Computed values

We ran OFR2 on Sr₃Ag₉In₂ in C2/m and found that its D(E) averaged from about 0.4 eV below to about 0.4 eV above EF is 0.423 states/eV per atom.
We ran PBEsol on neutral antisite Y on the Pd sublattice (YPd) (next to 8 Au and 4 Pd) in YPd₃Au₄ in C2/m (32 atoms/cell) and found that its D(E) averaged from about 0.4 eV below to about 0.4 eV above EF is 0.422 states/eV per atom.